First-principles data

According to PET-OMAD-S+D3(BJ) (machine-learned potential), Ga4B3As7 [R3m] (+1% biaxial strain in the (0001) plane) has a total energy per atom referenced to zero strain of 1.958 meV per atom and an average in-plane stress (σ<sub>xx</sub> + σ<sub>yy</sub>)/2 (tensile > 0) of 1.709 GPa.

According to rev-vdW-DF2, ZrVSe<sub>4</sub> [P2/m, no. 10] has a N(E) within ~0.2 eV of E<sub>F</sub> of 0.539 states/eV per atom, a spin polarisation of the electronic states near the Fermi level of 70.74 % and a maximum local spin moment of 1.168 Bohr magnetons.

According to r2SCANh, In5AlSb6 [Pm] has a calculated band-gap energy of 0.7 eV.

According to DFT (r2SCAN), CaMoO<sub>4</sub> [I4<sub>1</sub>/a, no. 88] (external pressure of 16 GPa) (remark: doubtful) has a harmonic average of the effective mass of holes over crystal directions of 2.818 m₀.

According to r2SCAN+SOC, Y2Sn3 [Cmcm] has a volume of 28 Å^3/atom.

According to HISS, Pt<sub>2</sub>CoAl<sub>4</sub> [P4/mmm, no. 123] has a S-wave velocity of the polycrystalline material of 2.906 km s⁻¹ and an elastic Debye temperature θ<sub>D</sub> of 392.7 K.

At the DFT (r2SCAN) level, Ge<sub>2</sub>SnS<sub>2</sub>Te [P-3m1, no. 164] shows a ρ<sub>calc</sub> of 5.372 g/cc, an average nearest-neighbour interatomic distance of 2.816 angstrom, a unit-cell edge length a of 4.057 angstrom, a c-axis length of 9.881 angstrom and an average nearest-neighbor distance at the 6-coordinate Ge site of 2.857 angstrom.

According to PBE0, Cs3LuF6 [Fm-3m] has a calculated band-gap energy of 8.3 eV.